Computed values

Within r2SCAN+U, ZnMn₁₅O₄F₂₄ (Cm, monoclinic) is found to have a K0 of 109 GPa. Within r2SCAN, CaRhGe (P4/nmm, tetragonal) is found to have an average volume per atom of 20 Å³/atom. HfGeS₃ (Pnma, orthorhombic) was studied in HSE06+D3, where its formation energy per atom equals -1.2 eV per atom. NiAs₂O₄ (P4₂/mbc, tetragonal) was studied in r2SCAN+U, where its computed direct gap Eg^dir equals 3.33 eV. Ba3PbTe4 (Pmmm) was studied in r2SCAN+rVV10, where its formation energy per atom equals -1.7 eV per atom. Within r2SCAN, ordered AgGaTe₀.₅Se₁.₅ (C2, monoclinic) is found to have a magnetic moment per atom of 0.0 μ_B/atom. Within r2SCAN, RbC₄O₃N₂H₄Br (P2₁/c, monoclinic) is found to have a formation energy per atom of -0.8 eV per atom. Rb₂Bi₄Se₇ (P2₁/m, monoclinic) was studied in r2SCAN+rVV10, where its formation energy per atom equals -0.7 eV per atom. Mn₆SbO₁₂ (R3̄, rhombohedral) was studied in HSE06, where its computed Eg equals 0.0 eV. LiSnTe₂ (C2/c, monoclinic) was studied in r2SCAN+rVV10, where its K0 equals 36 GPa. Within HSE06+D3, CdGa₄P₄S (Cm, monoclinic) is found to have a computed Eg of 2.5 eV. The (100) surface of BaPt2SnBi (P21/m) was studied in r2SCAN+rVV10, where its work function equals 3.8 eV. the inverse spinel NiAl₂O₄(110) surface (Imma, orthorhombic) was studied in r2SCAN, where its E_surf equals 1.8 J m-2. Within r2SCAN, Mg₃Ga₂S₆ (R3, rhombohedral) is found to have a calculated density of 2.64 g/cm^3, a decomposition energy (negative if stable) of 54 meV atom⁻¹ and an E_coh of 3.84 eV per atom. Within HSE06, CaLu2Se4 (Pnma) is found to have a computed direct gap Eg^dir of 1.99 eV and a computed Eg^SOC of 1.90 eV. Within r2SCAN, the (10-10) surface of Ta3Se4 (P63/m) is found to have an energy of hydrogen adsorption with the regularized-restored SCAN (r²SCAN) functional of -1.22 eV. Within NEVPT2, ordered Mg₀.₇₅Cd₀.₁₂₅Zn₀.₁₂₅O (P4/mmm, tetragonal) is found to have a Ni(II) ³T2 crystal-field band energy of 1.029 eV, a d–d excitation energy to the ³T_1(F) state of nickel(II) of 1.77 eV and a Ni(II) ³T1(P) d–d band energy of 3.33 eV. Within r2SCAN, MgFeIr (Imma, orthorhombic) is found to have a K0 of 148 GPa. the Zr₂Ni₃Si(202̄3) surface (P6₃/mmc, hexagonal) (spin polarization neglected) was studied in r2SCAN, where its E_surf equals 2.1 J m-2. the ordered Ta₀.₇₅Nb₀.₂₅C(101̄2) surface (P6̄m2, hexagonal) was studied in r2SCAN, where its E_surf equals 2.6 J m-2. Within r2SCAN, the Ruddlesden-Popper SrLa₂Al₂O₇(001) surface (I4/mmm, tetragonal) is found to have an ionization potential (IP) of 4.3 eV. Zr₈NbSi₇O₃₂ (I4̄, tetragonal) was studied in PBE0 (remark: the magnetic order is undecided), where its max. atomic moment equals 0.40 Bohr magnetons and its Js equals 0.02 T. Within r2SCAN, the MnFe(001) surface (Pmma, orthorhombic) is found to have a work function of 4.1 eV. Within r2SCAN+rVV10, Ti(CO₃)₂ (Pa3̄, cubic) is found to have an EST(h⁺) of 0.537 eV and a depth of the hole polaron level of 1.70 eV. Within r2SCAN, the dilute limit of Rh doping in tetragonal Ta (P4₂/mnm, tetragonal) is found to have a Ta-site substitutional solution enthalpy of Rh of -1.42 eV, an E_sol(Rh_Ta) at the solubility limit of 0.01 eV and a volume change per Rh atom substituting for Ta of -5.9 Å³. Within r2SCAN, Zr5RuSb2 (I4/mcm) is found to have a formation energy per atom of -0.7 eV per atom. Ho₈Cr₇MoO₃₂ (I222, orthorhombic) was studied in r2SCAN+U, where its rigidity modulus equals 52 GPa and its E equals 139 GPa. Within r2SCAN, Y₃Rh₂In₃ (P6̄2m, hexagonal) is found to have a calculated density of 7.45 g/cm^3, a decomposition energy (negative if stable) of 42 meV atom⁻¹, an E_coh of 4.57 eV per atom and a total DOS at the Fermi energy of 0.55 per eV per atom. Within r2SCAN, LaIn₃S₆ (P2₁/m, monoclinic) is found to have a calculated density of 4.96 g/cm^3, a decomposition energy (negative if stable) of 31 meV atom⁻¹ and an E_coh of 4.05 eV per atom. In experiments on LaIn3S6 (orthorhombic, Pbam), the density is 4.1 g/cm³ (directly measured density). AgCd₂InS₄ (Pmn2₁, orthorhombic) was studied in HSE06, where its formation energy per atom equals -0.7 eV per atom. Within the study of adsorption in HSE06 (starting from r2SCAN+rVV10's structures), the Ga₂Te₂S(110) surface (Imm2, orthorhombic) is found to have an oxygen adsorption energy calculated with the HSE06 hybrid functional of 1.67 eV, a sulfur adsorption energy calculated with the HSE06 hybrid functional of 0.27 eV and an E_ads(O) − E_ads(S) (HSE06) of 1.404 eV. Ga3SiCN3 (Pm) was studied in r2SCAN+rVV10, where its calculated density equals 5.51 g/cm^3, its decomposition energy (negative if stable) equals 42 meV atom⁻¹ and its E_coh equals 5.15 eV per atom.